Simulation summary

Q: What does r²SCAN+rVV10 give for a vacuum-separated Hf0.5Zr0.5O2 (011) slab containing 8 cation planes and constructed from the non-centrosymmetric orthorhombic structure (space group Pca2_1) (polar direction c, Hf/Zr/Hf/Zr plane sequence, per 37 Å² cell the positive face gains 1 F⁻ and the negative face an equal number of H⁺) (remark: not checked against measurements; the bare film is only metastable)?
A: The energy change from the bare film (per pair of charges put on the faces, taking up HF, negative if favorable) is -3.578 eV.

Q: What does HSE06 on r²SCAN+rVV10 geometries give for an unsupported 6-cation-layer ZrO2 (100) slab cleaved from the antipolar Pbca phase (top and bottom surfaces each with 1 HCl added per 27 Å², Miller indices of the 10.1 × 5.3 × 5.1 Å cell) (remark: not checked against measurements; the bare film is only metastable)?
A: The energy change from the bare film (per HCl taken up, negative if favorable) is -1.846 eV.